First-principles data

According to optB86b-vdW, AgAlO2 (space group P4/mmm) (remark: doubtful) has a density of states within about 0.2 eV of the Fermi level of 0.132 states/eV per atom.
According to PBEsol, Co3Au3Sn2 (space group Amm2) (under uniaxial strain of -1% in the [100] direction) has a density of states within about 0.2 eV of the Fermi level of 1.164 states/eV per atom, a spin polarisation near the Fermi level of -64.16 % and a largest spin moment on one atom of 1.560 μB.
At the PBEsol level, PtNi6Al (space group P4/mmm) shows a density of states within about 0.2 eV of the Fermi level of 1.405 states/eV per atom, a spin polarisation near the Fermi level of -57.08 % and a largest spin moment on one atom of 0.367 μB.
According to WC, Ni4MnAl3 (space group Im-3m) has a density of states within about 0.2 eV of the Fermi level of 0.565 states/eV per atom, a spin polarisation near the Fermi level of -23.96 % and a largest spin moment on one atom of 3.214 μB.